1. Hf4TiC5 [I4/m]: OFR2 density of states within about 0.2 eV of the Fermi level 0.130 states/eV per atom
2. Ba3SiO [Pnma], neutral Cu interstitial, 40-atom cell: r²SCAN+D3(BJ)-ATM (remark: doubtful) net spin moment of the cell 0.000 μB, largest spin moment on one atom 0.000 μB
3. Ti3MoRh2 [P4/mmm], (110) surface, 6.6 Å film: r2SCAN meta-GGA density of states within about 0.2 eV of the Fermi level 0.942 states/eV per atom
4. U2Ir2Sn [P4/mbm], (100) surface plane, 7.6 Å film: r2SCAN meta-GGA net moment 0.82 μB per atom